DD-PBE0 on HSE06 geometries run on w-AlN, substitutional Li on the Al site (LiAl), charge -1, spin 1/2, about C3v symmetry, nucleus: Al with 4 N at 1.87 to 1.91 Å, 1.89 Å from the atom with the most spin, mean of 3 alike finished: ²⁷Al C_Q = 5.51 MHz, net spin within the atom's Voronoi cell = -0.003 electrons